crystal  space group  case  method  remark  result
WMoSe<sub>6</sub>  P4/n  -  PBEsol  doubtful: it relaxed to a cell whose proportions differ from the given one's by over 8%  lowest q = 0 optical phonon frequency ν<sub>opt</sub> (minus sign if imaginary) -29.57 cm-1
SnGe<sub>7</sub>  I-42m  -  PBEsol  -  volume 24.2 Å³/atom
ZnCdMg<sub>2</sub>Se<sub>4</sub>  R3m  -  mBJ  -  hole effective mass (harmonic mean over directions) 0.603 m0
Ga<sub>4</sub>Mg<sub>2</sub>Ca  I4/mmm  -  PBEsol  -  formation energy -0.26 eV atom⁻¹
ScYCO  P6<sub>3</sub>mc  -  r2SCAN  -  formation energy -2.06 eV atom⁻¹
AsPTe<sub>3</sub>  Cm  -  r²SCAN+D3(BJ)  -  lowest q = 0 optical phonon frequency ν<sub>opt</sub> (minus sign if imaginary) 34.35 cm-1
CdMgO<sub>2</sub>  Pmmn  -  r2SCAN  -  volume 11.3 Å³/atom
MgHfB<sub>4</sub>  P6/mmm  1 + 1 superlattice  PBEsol  -  bulk elastic modulus 188 GPa